Computed values

Task: estimate the r²SCAN result for NiPd in P3m1.
Answer: net magnetization 0.54 μB/atom

Task: estimate the r²SCAN+rVV10 result for the (001) surface of CoPt2 in I41/amd (11.4 Å film).
Answer: net magnetization 0.95 μB/atom

Q: What does HSE give for the (001) facet of Ag₂RhF₈ in C2/m (8.7 Å film)?
A: The net magnetization is 0.27 μB/atom.

Task: estimate the r²SCAN result for a (110)-oriented film of Al₄Co₅Fe (about 8 Å thick).
Answer: net magnetization 0.69 μB/atom

Q: What does PBEsol+SOC give for stannite copper iron tin sulphide (remark: not the ground state)?
A: The net magnetization is 0.47 μB/atom.

Q: What does r²SCAN give for a (11-20)-oriented film of IrV₂C (about 7 Å thick (on the ordered crystal's own axes), with Co for the outermost Ir) (remark: doubtful)?
A: The net magnetization is 0.02 μB/atom.

Task: estimate the PBEsol+SOC result for SmRh in Pm-3m.
Answer: net magnetization 2.69 μB/atom

Q: What does r²SCAN give for a (001)-oriented film of PdTiP (about 11 Å thick (on the ordered crystal's own axes), with V for the outermost Ti)?
A: The net magnetization is 0.41 μB/atom.

Q: What does HSE give for the (100) facet of VHf₄N₄ in I4/m (3.4 Å film)?
A: The net magnetization is 0.36 μB/atom.

Task: estimate the MS-PBEl result for the (110) facet of AgAuMn in I4mm (11.8 Å film).
Answer: net magnetization 1.47 μB/atom

Q: What does GGA-PBEsol give for the (100) surface of MgMnSi in P4/nmm (9.5 Å film)?
A: The net magnetization is 0.65 μB/atom.

Task: estimate the HSE result for the (010) facet of double perovskite NiMnLa₂O₆ in P2₁/c (10.8 Å film).
Answer: net magnetization 0.50 μB/atom

Task: estimate the GGA-PBEsol result for the (010) surface of MnPdTe4 in C2/m (4.0 Å film).
Answer: net magnetization 0.49 μB/atom

Q: What does HISS give for the (110) facet of Al₄CoIr₅ in P4/mmm (6.3 Å film)?
A: The net magnetization is 0.22 μB/atom.

Q: What does r²SCAN give for Au₂Co₃Ru₄ in Fmm2 (remark: not the ground state)?
A: The net magnetization is 0.80 μB/atom.

Task: estimate the GGA-PBEsol result for Co5Pt6Ni in Immm.
Answer: net magnetization 1.01 μB/atom

Q: What does GGA-PBEsol give for CoNiCuAl3 in P4mm?
A: The net magnetization is 0.06 μB/atom.

Q: What does N12 give for the (100) facet of Mn₂LaSiN in Cmcm (7.6 Å film) (remark: not the ground state)?
A: The net magnetization is 0.61 μB/atom.

Q: What does GGA-PBEsol give for NiCoPt₂Fe₁₀Mn₂ in Imm2?
A: The net magnetization is 2.23 μB/atom.

Q: What does r²SCAN+rVV10 give for the (100) surface of RuCo2CuAl4 in I4/mmm (9.8 Å film)?
A: The net magnetization is 0.15 μB/atom.

Task: estimate the vdW-DF2 result for Zn₈V in I4/mmm.
Answer: net magnetization 0.16 μB/atom

Q: What does r²SCAN-L give for RuIr4Co3 in P4/mmm?
A: The net magnetization is 0.51 μB/atom.

Task: estimate the GGA-PBEsol result for a (11-20)-oriented film of CuGdO₂ (about 7 Å thick (on the ordered crystal's own axes)).
Answer: net magnetization 1.75 μB/atom

Q: What does HSE give for CuGd₃O₆ in P-1?
A: The net magnetization is 2.10 μB/atom.